DFT results

Si at the bcc Mo Σ9 (221)[1-10] symmetric tilt GB, preferred segregation site, areal solute density 1/0.89 nm⁻² / DFT-r2SCAN / minimum Si-Mo distance from the solute: 2.40 Å / atoms-in-molecules (AIM) charge of the Si solute atom: -0.60 e / V_Voronoi of the Si solute: 14.2 Å^3
Si segregated to the coincidence interface between Mo(110) and body-centered cubic Ta(110), ground-state site, 1 solute atom / 0.63 nm², 9:8 surface-cell match, in-plane rotation 19.5°, strain in Ta 1.1% and 1.1% / DFT-r2SCAN (remark: an idealized interface, with no sites tried inside the Ta; an atom of the conductor has entered the other material) / minimum Si-Mo distance from the solute: 2.53 Å / minimum Si-Ta distance from the solute: 2.60 Å / atoms-in-molecules (AIM) charge of the Si solute atom: -1.02 e / V_Voronoi of the Si solute: 14.9 Å^3